{"formula": "triclinic C23H6F10O2S2", "sg": "No. 2", "case": "under 2 GPa pressure", "xc": "HISS", "calculated bandgap energy [eV]": 1.8}
{"formula": "trigonal WTi2S2Te4", "sg": "No. 156", "xc": "HSE06+D3(BJ)", "calculated bandgap energy [eV]": 0.0}